Relaxed structures from a DFT study of a Si vacancy near the interface of SiO2 on the polar faces of 4H-SiC (model 4)

They can include metastable forms and reference structures, such as a clean host or a free molecule. Learned potentials proposed many of the starting structures, and made any amorphous part.

A periodic cell (C92H8O62Si117, charge +1, net moment 1 μB), relaxed in HSE06:
279
Lattice="11.0972 0 0 -0.4268 11.089 0 -0.2095 -0.4619 25.8273" pbc="T T T"
C 10.244 9.219 0.576
C 6.736 1.937 0.706
C 8.912 4.14 0.667
C 7.202 9.975 0.675
C 1.678 0.401 0.763
C 9.776 1.136 0.75
C 0.786 3.337 0.755
C 5.941 4.732 0.826
C 2.959 5.558 0.828
C -0.006 6.298 0.81
C 8.069 7.044 0.811
C 2.213 8.585 0.828
C 4.208 10.682 0.794
C 3.788 2.582 0.881
C 5.082 7.762 0.885
Si 6.349 0.17 1.258
Si 8.483 2.389 1.305
Si 9.793 7.531 1.333
Si 0.824 9.757 1.349
Si 8.948 10.467 1.26
Si 3.377 0.846 1.428
Si 0.389 1.612 1.395
Si 2.498 3.836 1.39
Si 10.621 4.583 1.37
Si 7.649 5.316 1.389
Si 4.664 6.022 1.39
Si 1.707 6.82 1.376
Si 6.795 8.255 1.396
Si 5.471 3.074 1.536
Si 3.865 9.008 1.586
C 6.403 0.152 3.208
C 8.513 2.364 3.219
C 9.782 7.53 3.24
C 0.808 9.733 3.247
C 8.94 10.47 3.187
C 3.392 0.848 3.345
C 0.415 1.586 3.296
C 2.513 3.834 3.288
C 10.635 4.566 3.265
C 7.644 5.302 3.279
C 4.673 6.036 3.291
C 1.692 6.838 3.298
C 6.797 8.272 3.282
C 5.503 3.073 3.37
C 3.836 9.039 3.447
Si 7.243 9.996 3.841
Si 1.683 0.323 3.948
Si 9.782 1.108 3.853
Si 6.827 1.861 3.878
Si 3.78 2.596 3.922
Si 0.811 3.324 3.898
Si 8.931 4.075 3.885
Si 5.945 4.814 3.921
Si 2.949 5.567 3.896
Si -0.033 6.304 3.876
Si 8.079 7.031 3.882
Si 5.109 7.756 3.927
Si 10.195 9.242 3.865
Si 4.314 10.776 3.919
Si 2.084 8.564 3.972
C 9.776 1.1 5.747
C 7.219 10.005 5.737
C 6.817 1.847 5.761
C 3.786 2.554 5.785
C 0.818 3.28 5.776
C 8.921 4.056 5.769
C 5.926 4.811 5.792
C 2.93 5.582 5.775
C -0.05 6.279 5.761
C 8.051 7.021 5.769
C 5.061 7.795 5.792
C 10.165 9.235 5.754
C 1.732 0.194 5.868
C 2.043 8.684 5.881
Si 8.085 0.62 6.407
Si 5.124 1.378 6.368
Si 2.091 2.019 6.424
Si 10.197 2.818 6.407
Si 7.218 3.58 6.417
Si 4.214 4.322 6.404
Si 1.227 5.035 6.391
Si 9.336 5.782 6.397
Si 6.348 6.534 6.422
Si 3.332 7.338 6.425
Si 0.339 8.013 6.414
Si 8.475 8.74 6.394
Si 5.571 9.479 6.394
Si 10.602 10.939 6.408
C 2.093 10.102 6.548
C 2.4 10.194 8.079
C 5.053 1.317 8.243
C 10.998 -0.126 8.283
C 8.041 0.609 8.292
C 2.057 2.09 8.287
C 10.171 2.815 8.303
C 7.191 3.555 8.302
C 4.204 4.294 8.268
C 1.208 5.038 8.266
C 9.307 5.771 8.28
C 6.317 6.521 8.292
C 3.338 7.263 8.288
C 0.321 7.991 8.29
C 8.445 8.744 8.277
C 5.469 9.498 8.258
Si 4.14 10.69 8.842
Si 1.617 0.363 8.867
Si 9.734 1.093 8.944
Si 6.763 1.829 8.924
Si 3.767 2.57 8.877
Si 0.778 3.327 8.918
Si 8.902 4.051 8.938
Si 5.901 4.786 8.912
Si 2.918 5.52 8.88
Si -0.081 6.255 8.892
Si 8.024 7.009 8.896
Si 5.035 7.756 8.911
Si 2.038 8.489 8.871
Si 10.15 9.244 8.905
Si 7.19 9.985 8.929
C 1.643 0.374 10.732
C 3.779 2.562 10.741
C 2.921 5.505 10.736
C 2.056 8.496 10.743
C 9.723 1.083 10.839
C 6.752 1.833 10.813
C 0.775 3.331 10.805
C 8.903 4.054 10.834
C 5.892 4.779 10.785
C -0.073 6.257 10.755
C 8.015 7.006 10.755
C 5.037 7.765 10.795
C 10.155 9.249 10.771
C 7.179 9.974 10.819
C 4.164 10.689 10.769
Si 1.646 6.742 11.337
Si 9.74 7.502 11.323
Si 0.784 9.747 11.345
Si 6.312 0.109 11.443
Si 3.342 0.868 11.404
Si 0.348 1.595 11.395
Si 5.45 3.051 11.431
Si 2.508 3.776 11.399
Si 7.594 5.28 11.412
Si 4.606 6.021 11.383
Si 6.755 8.245 11.421
Si 8.461 2.336 11.482
Si 10.609 4.572 11.496
Si 3.732 8.971 11.457
Si 8.887 10.439 11.516
C 9.734 7.5 13.134
C 0.334 1.601 13.247
C 4.585 6.024 13.247
C 1.686 6.687 13.174
C 0.829 9.796 13.179
C 6.32 0.112 13.344
C 3.386 1.026 13.319
C 5.288 3.002 13.341
C 2.627 3.65 13.295
C 7.554 5.266 13.287
C 6.762 8.236 13.305
C 8.444 2.349 13.399
C 3.714 8.97 13.426
C 10.639 4.6 13.489
C 8.898 10.404 13.529
Si 1.653 0.414 13.847
C 3.762 2.563 13.751
Si 8.084 7.006 13.813
Si 0.85 3.272 13.945
Si 5.797 4.767 13.877
Si 2.919 5.448 13.859
Si -0.01 6.473 13.918
Si 5.07 7.701 13.91
Si 1.884 8.418 13.903
Si 10.334 9.096 13.923
Si 4.165 10.747 13.949
Si 9.764 1.099 13.986
Si 6.708 1.851 13.989
Si 8.85 4.106 14.012
Si 7.108 9.932 14.044
H 3.742 2.57 14.842
C 0.372 8.008 15.125
O 8.425 6.969 15.419
O 1.485 0.437 15.49
O 5.63 4.892 15.499
O 2.788 5.414 15.487
O 5.345 7.493 15.521
O 10.047 1.2 15.612
O 6.897 1.904 15.616
O 0.874 3.003 15.582
O 8.595 4.347 15.632
O 4.215 10.661 15.588
O 6.721 9.862 15.664
Si 0.459 1.526 16.156
H 0.381 8.063 16.206
Si 8.438 5.739 16.481
Si 5.583 6.196 16.482
Si 5.409 10.208 16.597
Si 2.874 5.475 17.1
Si 6.702 1.838 17.219
O 7.017 6.014 17.266
O 9.757 5.735 17.401
O 4.276 6.258 17.439
O 1.418 6.069 17.518
O 6.208 0.354 17.554
O 5.517 2.869 17.563
O 0.561 1.445 17.741
O 4.831 9.196 17.744
O 3.189 4.099 17.889
O 7.995 2.001 18.193
Si -0.043 6.195 18.231
Si 4.466 3.43 18.645
O -0.359 7.752 18.561
O 10.509 10.373 19.118
Si 0.239 0.866 19.21
Si 4.574 9.601 19.308
O 3.946 -0.277 19.505
O 3.762 2.274 19.478
O 0.03 5.238 19.555
Si -0.016 8.943 19.598
O 5.39 4.311 19.669
O 1.584 8.984 19.73
O 10.1 1.749 19.789
Si 8.482 1.951 19.755
O 5.971 9.94 19.991
O 1.589 0.941 20.105
Si 3.207 0.972 20.201
O 2.237 6.448 20.238
O 4.022 8.337 20.166
O 7.914 3.364 20.357
Si 2.524 8.004 20.604
O 7.918 0.753 20.708
Si 6.446 3.894 20.838
Si 1.063 5.449 20.764
O 8.271 9.299 20.968
O -0.513 8.495 21.075
Si 7.054 10.335 21.079
O 1.771 4.152 21.432
O 5.812 2.616 21.595
O 8.588 6.771 21.744
O 3.641 1.114 21.771
Si 9.174 8.276 21.808
O 6.576 5.145 21.855
O 0.377 6.186 22.035
O 2.147 8.208 22.184
Si 4.578 2.192 22.518
O 6.527 10.061 22.599
Si 7.501 6.112 22.747
O 3.798 3.545 22.937
Si 2.441 4.378 22.908
Si 1.387 7.027 23.007
O 2.6 5.958 23.301
O 6.647 7.379 23.39
O 9.231 8.578 23.416
Si 6.257 8.944 23.743
O 5.211 1.59 23.898
O 8.244 5.185 23.9
O 4.657 9.027 24.014
O 7.677 2.568 24.084
O 10.15 3.277 24.131
O 1.517 3.92 24.13
O 0.012 10.076 24.125
O 2.998 -0.339 24.2
O 1.009 1.437 24.164
O 0.374 7.486 24.186
Si 10.41 8.687 24.527
Si 8.676 3.754 24.594
Si 1.501 0.016 24.728
Si 0.497 2.857 24.729
Si 6.284 2.305 24.874
Si 3.487 9.628 24.931
O 7.056 9.464 25.064
O 5.754 3.856 25.256
O 2.482 8.343 25.291
H 9.602 0.694 25.479
H -0.185 5.827 25.544
H 7.824 6.575 25.548
H 3.638 2.104 25.615
H 2.754 5.121 25.564
H 4.783 7.332 25.623

A periodic cell (C92H8O62Si117), relaxed in HSE06:
279
Lattice="11.0972 0 0 -0.4268 11.089 0 -0.2095 -0.4619 25.8273" pbc="T T T"
C 10.241 9.238 0.58
C 9.769 1.153 0.75
C 6.731 1.958 0.71
C 8.907 4.161 0.666
C 7.195 9.994 0.685
C 1.667 0.42 0.754
C 0.779 3.356 0.752
C 5.933 4.757 0.829
C 2.954 5.588 0.829
C -0.007 6.321 0.817
C 8.061 7.065 0.818
C 4.202 10.712 0.801
C 3.782 2.613 0.866
C 5.07 7.799 0.915
C 2.219 8.612 0.853
Si 6.342 0.189 1.282
Si 8.478 2.408 1.309
Si 9.787 7.549 1.341
Si 8.941 10.485 1.27
Si 3.365 0.879 1.424
Si 0.381 1.629 1.396
Si 2.493 3.863 1.386
Si 10.617 4.605 1.373
Si 7.642 5.336 1.395
Si 4.657 6.052 1.404
Si 1.707 6.848 1.394
Si 6.788 8.276 1.417
Si 0.823 9.779 1.359
Si 5.462 3.096 1.54
Si 3.865 9.06 1.643
C 6.4 0.173 3.214
C 8.514 2.383 3.215
C 9.779 7.544 3.244
C 8.934 10.481 3.193
C 3.361 0.893 3.305
C 0.404 1.604 3.294
C 2.499 3.867 3.278
C 10.63 4.586 3.264
C 7.64 5.316 3.281
C 4.668 6.062 3.301
C 1.693 6.866 3.309
C 6.794 8.285 3.297
C 0.804 9.752 3.253
C 5.494 3.089 3.369
C 3.845 9.114 3.506
Si 1.684 0.347 3.939
Si 9.776 1.12 3.854
Si 6.828 1.873 3.879
Si 3.758 2.623 3.916
Si 0.805 3.341 3.895
Si 8.928 4.088 3.886
Si 5.938 4.827 3.927
Si 2.945 5.59 3.904
Si -0.032 6.321 3.881
Si 8.074 7.043 3.892
Si 10.194 9.255 3.872
Si 7.229 10.012 3.86
Si 5.101 7.789 3.957
Si 2.096 8.595 3.987
Si 4.302 10.911 4.048
C 9.775 1.096 5.747
C 7.231 9.987 5.75
C 6.823 1.841 5.753
C 3.766 2.597 5.775
C 0.81 3.284 5.773
C 8.918 4.054 5.77
C 5.931 4.796 5.794
C 2.927 5.591 5.781
C -0.049 6.279 5.765
C 8.055 7.014 5.776
C 5.08 7.749 5.816
C 10.176 9.23 5.758
C 1.743 0.198 5.864
C 2.05 8.685 5.892
Si 5.077 1.296 6.213
Si 8.074 0.605 6.399
Si 2.095 2.028 6.412
Si 10.192 2.814 6.401
Si 7.21 3.558 6.408
Si 4.21 4.321 6.397
Si 1.229 5.034 6.389
Si 9.336 5.777 6.396
Si 6.35 6.513 6.426
Si 3.346 7.335 6.429
Si 0.347 8.011 6.416
Si 8.478 8.737 6.394
Si 5.556 9.451 6.427
Si 10.608 10.938 6.402
C 2.101 10.099 6.551
C 2.405 10.18 8.081
C 5.044 1.279 8.174
C 11.003 -0.137 8.281
C 8.042 0.588 8.289
C 2.056 2.08 8.28
C 10.172 2.803 8.3
C 7.191 3.536 8.298
C 4.208 4.28 8.266
C 1.212 5.027 8.266
C 9.311 5.757 8.282
C 6.326 6.499 8.3
C 3.347 7.25 8.297
C 0.327 7.979 8.294
C 8.456 8.728 8.281
C 5.492 9.454 8.305
Si 3.781 2.54 8.842
Si 4.158 10.669 8.82
Si 1.624 0.353 8.859
Si 9.732 1.079 8.934
Si 6.746 1.802 8.885
Si 0.781 3.314 8.909
Si 8.899 4.034 8.929
Si 5.905 4.766 8.906
Si 2.925 5.506 8.875
Si -0.078 6.243 8.888
Si 8.029 6.995 8.893
Si 5.05 7.735 8.924
Si 2.046 8.476 8.868
Si 10.156 9.232 8.902
Si 7.195 9.961 8.933
C 1.647 0.361 10.729
C 3.786 2.542 10.722
C 2.925 5.489 10.736
C 2.062 8.482 10.744
C 9.727 1.069 10.835
C 6.749 1.813 10.794
C 0.778 3.317 10.8
C 8.905 4.039 10.83
C 5.896 4.761 10.785
C -0.069 6.243 10.754
C 8.021 6.991 10.758
C 5.042 7.742 10.81
C 10.162 9.235 10.772
C 7.19 9.959 10.828
C 4.169 10.675 10.766
Si 1.652 6.727 11.332
Si 9.745 7.489 11.32
Si 0.79 9.733 11.339
Si 6.316 0.093 11.434
Si 3.349 0.852 11.392
Si 0.351 1.581 11.386
Si 5.452 3.031 11.416
Si 2.516 3.757 11.384
Si 7.597 5.264 11.406
Si 4.61 6.002 11.383
Si 6.76 8.23 11.421
Si 8.458 2.318 11.466
Si 10.612 4.557 11.487
Si 3.739 8.956 11.451
Si 8.893 10.426 11.513
C 9.739 7.487 13.133
C 0.337 1.587 13.242
C 4.588 6.006 13.25
C 1.69 6.673 13.172
C 0.834 9.783 13.178
C 6.324 0.098 13.342
C 3.389 1.012 13.313
C 5.291 2.985 13.333
C 2.632 3.634 13.285
C 7.557 5.252 13.286
C 6.767 8.222 13.309
C 8.445 2.334 13.391
C 3.718 8.956 13.427
C 10.643 4.585 13.484
C 8.904 10.391 13.532
C 3.765 2.548 13.744
Si 1.657 0.401 13.84
Si 8.088 6.992 13.808
Si 0.854 3.258 13.934
Si 5.801 4.749 13.87
Si 2.922 5.432 13.851
Si -0.005 6.458 13.912
Si 5.073 7.687 13.906
Si 1.889 8.405 13.898
Si 10.34 9.083 13.92
Si 4.169 10.734 13.942
Si 9.767 1.086 13.978
Si 6.71 1.837 13.98
Si 8.854 4.091 14.004
Si 7.113 9.919 14.041
H 3.746 2.556 14.836
C 0.378 7.993 15.123
O 8.427 6.955 15.418
O 1.488 0.426 15.487
O 5.634 4.872 15.497
O 2.787 5.396 15.483
O 5.348 7.478 15.521
O 10.048 1.195 15.608
O 6.896 1.897 15.611
O 0.881 2.994 15.575
O 8.603 4.332 15.629
O 4.218 10.654 15.585
O 6.724 9.852 15.665
Si 0.462 1.518 16.146
H 0.387 8.05 16.204
Si 8.441 5.724 16.474
Si 5.587 6.179 16.474
Si 5.411 10.201 16.592
Si 2.875 5.464 17.092
Si 6.702 1.832 17.212
O 7.02 5.997 17.263
O 9.757 5.726 17.402
O 4.279 6.242 17.434
O 1.42 6.06 17.518
O 6.211 0.347 17.551
O 5.516 2.861 17.564
O 0.56 1.442 17.735
O 4.83 9.194 17.745
O 3.186 4.089 17.888
O 7.993 1.999 18.19
Si -0.042 6.191 18.227
Si 4.466 3.426 18.643
O -0.356 7.75 18.554
O 10.508 10.372 19.111
Si 0.238 0.865 19.203
Si 4.575 9.602 19.308
O 3.947 -0.275 19.51
O 3.762 2.274 19.48
O 0.028 5.242 19.558
Si -0.019 8.941 19.593
O 5.391 4.312 19.663
O 1.582 8.987 19.725
O 10.097 1.746 19.784
Si 8.478 1.951 19.752
O 5.972 9.938 19.993
O 1.587 0.941 20.101
Si 3.206 0.974 20.205
O 2.234 6.454 20.235
O 4.02 8.339 20.163
O 7.912 3.365 20.353
Si 2.521 8.009 20.602
O 7.91 0.758 20.707
Si 6.445 3.898 20.838
Si 1.059 5.458 20.767
O 8.274 9.314 20.975
O 10.578 8.495 21.067
Si 7.048 10.339 21.087
O 1.767 4.16 21.432
O 5.806 2.623 21.592
O 8.579 6.783 21.739
O 3.639 1.12 21.773
O 6.575 5.153 21.848
Si 9.173 8.284 21.814
O 0.375 6.197 22.036
O 2.143 8.217 22.18
Si 4.576 2.2 22.523
O 6.518 10.066 22.602
Si 7.494 6.123 22.749
O 3.792 3.554 22.933
Si 2.435 4.387 22.911
Si 1.385 7.04 23.012
O 2.599 5.969 23.294
O 6.636 7.39 23.383
O 9.232 8.581 23.418
Si 6.244 8.953 23.755
O 5.211 1.605 23.899
O 8.241 5.199 23.896
O 4.645 9.04 24.018
O 7.667 2.588 24.083
O 10.142 3.288 24.127
O 1.504 3.935 24.126
O 0.004 10.09 24.113
O 2.99 -0.334 24.201
O 1.007 1.452 24.157
O 0.375 7.503 24.186
Si 10.409 8.704 24.537
Si 8.671 3.768 24.601
Si 1.494 0.029 24.728
Si 0.489 2.868 24.732
Si 6.279 2.324 24.885
Si 3.483 9.645 24.952
O 7.049 9.464 25.07
O 5.749 3.878 25.255
O 2.48 8.36 25.312
H 9.594 0.705 25.479
H 3.634 2.148 25.601
H 2.752 5.163 25.566
H -0.18 5.852 25.551
H 7.813 6.602 25.555
H 4.755 7.383 25.656

A periodic cell (C92H8O62Si117, net moment 2 μB), relaxed in HSE06:
279
Lattice="11.0972 0 0 -0.4268 11.089 0 -0.2095 -0.4619 25.8273" pbc="T T T"
C 10.193 9.198 0.581
C 6.682 1.891 0.724
C 0.743 3.303 0.742
C 8.858 4.101 0.669
C 7.145 9.949 0.704
C 1.628 0.371 0.756
C 9.724 1.106 0.758
C 5.897 4.698 0.833
C 2.92 5.519 0.814
C -0.065 6.262 0.793
C 8.013 7.019 0.817
C 2.152 8.541 0.818
C 4.145 10.627 0.826
C 3.751 2.551 0.864
C 5.021 7.736 0.911
Si 6.277 0.125 1.316
Si 8.428 2.35 1.325
Si 9.743 7.504 1.33
Si 8.889 10.442 1.279
Si 3.326 0.823 1.425
Si 0.341 1.58 1.395
Si 2.46 3.797 1.381
Si 10.571 4.545 1.359
Si 7.604 5.288 1.396
Si 4.621 5.989 1.4
Si 1.656 6.772 1.355
Si 6.737 8.229 1.417
Si 0.78 9.728 1.359
Si 5.426 3.041 1.549
Si 3.772 8.95 1.639
C 8.453 2.323 3.236
C 10.582 4.519 3.244
C 9.745 7.511 3.233
C 8.869 10.452 3.197
C 6.291 0.101 3.265
C 3.338 0.838 3.303
C 0.369 1.562 3.293
C 2.479 3.79 3.274
C 7.612 5.28 3.282
C 4.639 6.001 3.296
C 1.632 6.748 3.262
C 6.743 8.249 3.296
C 0.76 9.716 3.257
C 5.469 3.048 3.378
C 3.701 8.953 3.5
Si -0.082 6.248 3.845
Si 1.666 0.323 3.938
Si 9.743 1.083 3.863
Si 6.762 1.813 3.914
Si 3.753 2.563 3.933
Si 0.776 3.3 3.887
Si 8.888 4.039 3.886
Si 5.918 4.787 3.931
Si 2.92 5.515 3.882
Si 8.043 7.015 3.885
Si 10.144 9.241 3.854
Si 7.166 9.976 3.879
Si 5.054 7.729 3.955
Si 4.149 10.708 3.992
Si 1.92 8.43 4.054
C -0.05 6.251 5.722
C 10.161 9.257 5.733
C 9.794 1.083 5.757
C 6.792 1.827 5.794
C 3.797 2.581 5.799
C 0.799 3.3 5.764
C 8.915 4.045 5.77
C 5.941 4.798 5.799
C 2.944 5.496 5.756
C 8.067 7.018 5.766
C 5.095 7.747 5.812
C 7.153 9.99 5.77
C 1.822 0.281 5.864
C 4.044 10.735 5.9
Si 0.408 8.015 6.201
Si 8.074 0.601 6.416
Si 5.074 1.365 6.441
Si 2.102 2.097 6.414
Si 10.197 2.815 6.402
Si 7.219 3.56 6.419
Si 4.234 4.298 6.401
Si 1.234 5.031 6.369
Si 9.346 5.781 6.381
Si 6.369 6.52 6.422
Si 3.405 7.199 6.393
Si 8.463 8.754 6.387
Si 5.433 9.496 6.441
Si -0.419 10.945 6.399
C 2.623 10.649 6.549
C 0.431 8.044 8.149
C 2.554 10.333 8.077
C 1.247 5.059 8.245
C -0.035 -0.096 8.275
C 8.075 0.622 8.307
C 5.106 1.383 8.319
C 2.096 2.139 8.285
C 10.205 2.834 8.3
C 7.236 3.581 8.311
C 4.242 4.318 8.272
C 9.358 5.8 8.265
C 6.364 6.534 8.297
C 3.392 7.273 8.265
C 8.497 8.76 8.271
C 5.515 9.5 8.321
Si -0.016 6.306 8.826
Si 2.126 8.559 8.768
Si 10.22 9.264 8.841
Si 1.683 0.414 8.857
Si 9.775 1.109 8.933
Si 6.809 1.863 8.945
Si 3.81 2.605 8.903
Si 0.812 3.357 8.909
Si 8.945 4.08 8.928
Si 5.941 4.806 8.911
Si 2.957 5.541 8.868
Si 8.07 7.029 8.883
Si 5.088 7.772 8.917
Si 7.231 9.991 8.933
Si 4.238 10.747 8.911
C 1.696 0.414 10.727
C 2.963 5.535 10.728
C -0.02 6.306 10.707
C 8.061 7.031 10.747
C 2.115 8.547 10.678
C 10.218 9.269 10.728
C 9.773 1.109 10.835
C 6.808 1.865 10.836
C 3.816 2.6 10.765
C 0.816 3.366 10.8
C 8.951 4.087 10.829
C 5.935 4.803 10.79
C 5.08 7.781 10.803
C 7.233 9.997 10.83
C 4.23 10.729 10.819
Si 1.697 6.791 11.294
Si 9.79 7.534 11.294
Si 0.84 9.779 11.311
Si 3.39 0.903 11.417
Si 0.395 1.627 11.386
Si 5.495 3.078 11.439
Si 2.546 3.812 11.402
Si 7.638 5.308 11.403
Si 4.648 6.045 11.38
Si 6.8 8.269 11.417
Si 3.782 9.001 11.444
Si 6.376 0.139 11.464
Si 8.513 2.366 11.482
Si 10.658 4.616 11.468
Si 8.944 10.459 11.492
C 1.73 6.727 13.139
C 9.779 7.53 13.109
C 0.378 1.631 13.243
C 4.626 6.047 13.247
C 0.877 9.826 13.154
C 3.429 1.058 13.333
C 2.665 3.684 13.302
C 7.596 5.294 13.282
C 6.805 8.26 13.304
C 6.372 0.14 13.365
C 8.492 2.379 13.402
C 5.332 3.029 13.352
C 3.756 8.996 13.418
C 10.686 4.637 13.474
C 8.949 10.426 13.519
Si 1.694 0.441 13.84
C 3.802 2.596 13.761
Si 2.955 5.486 13.845
Si 8.131 7.034 13.796
Si 0.889 3.303 13.94
Si 5.84 4.793 13.874
Si 0.037 6.508 13.89
Si 5.11 7.727 13.902
Si 1.929 8.45 13.881
Si 10.383 9.123 13.9
Si 4.21 10.772 13.947
Si 9.807 1.123 13.973
Si 6.756 1.88 13.997
Si 8.897 4.138 14
Si 7.158 9.953 14.046
H 3.782 2.608 14.852
C 0.42 8.036 15.103
O 8.473 7.002 15.404
O 1.513 0.457 15.487
O 5.67 4.918 15.501
O 2.814 5.47 15.477
O 5.376 7.522 15.519
O 10.075 1.218 15.604
O 6.941 1.936 15.629
O 0.9 3.026 15.582
O 8.639 4.378 15.623
O 4.255 10.664 15.588
O 6.768 9.871 15.671
Si 0.484 1.545 16.148
H 0.427 8.09 16.184
Si 8.479 5.772 16.463
Si 5.621 6.225 16.475
Si 5.448 10.21 16.594
Si 2.907 5.513 17.088
Si 6.717 1.849 17.224
O 7.06 6.051 17.255
O 9.796 5.769 17.386
O 4.316 6.279 17.439
O 1.456 6.114 17.518
O 6.242 0.357 17.55
O 5.511 2.861 17.559
O 0.561 1.454 17.737
O 4.859 9.206 17.75
O 3.206 4.127 17.869
O 7.99 2.02 18.224
Si -0.01 6.226 18.221
Si 4.466 3.44 18.636
O -0.336 7.778 18.567
O 10.492 10.389 19.131
Si 0.229 0.881 19.207
Si 4.562 9.63 19.302
O 3.92 -0.252 19.45
O 3.739 2.301 19.473
O 0.055 5.255 19.535
Si -0.032 8.962 19.623
O 5.396 4.31 19.661
O 10.097 1.768 19.795
Si 8.477 1.956 19.784
O 1.565 9.02 19.787
O 5.934 10.004 20.013
O 1.577 0.958 20.102
Si 3.194 0.986 20.183
O 2.246 6.475 20.241
O 4.006 8.377 20.176
O 7.903 3.362 20.396
Si 2.516 8.028 20.633
O 7.937 0.751 20.743
Si 1.074 5.466 20.755
Si 6.427 3.892 20.854
O 8.215 9.269 20.97
O 10.54 8.501 21.084
Si 7.03 10.339 21.108
O 1.775 4.162 21.414
O 5.778 2.619 21.602
O 3.632 1.097 21.751
O 8.567 6.753 21.765
Si 9.134 8.266 21.821
O 6.539 5.149 21.862
O 0.372 6.193 22.019
O 2.139 8.202 22.215
Si 4.55 2.175 22.526
O 6.498 10.052 22.62
Si 7.472 6.099 22.768
Si 2.403 4.363 22.913
O 3.752 3.515 22.956
Si 1.363 7.02 23.027
O 2.568 5.939 23.318
O 6.621 7.369 23.404
O 9.182 8.579 23.424
Si 6.216 8.933 23.766
O 5.176 1.556 23.895
O 8.204 5.149 23.905
O 4.615 9.002 24.021
O 7.627 2.526 24.088
O 10.095 3.224 24.129
O 1.44 3.903 24.098
O -0.02 10.05 24.115
O 2.968 -0.371 24.215
O 0.988 1.41 24.152
O 0.315 7.462 24.179
Si 10.365 8.674 24.539
Si 8.626 3.71 24.604
Si 1.467 -0.012 24.732
Si 0.451 2.821 24.722
Si 6.241 2.26 24.894
Si 3.444 9.588 24.957
O 6.997 9.461 25.088
O 5.718 3.816 25.262
O 2.424 8.306 25.281
H 9.543 0.664 25.487
H -0.257 5.794 25.526
H 3.613 2.088 25.599
H 2.74 5.078 25.551
H 7.76 6.555 25.554
H 4.71 7.324 25.651
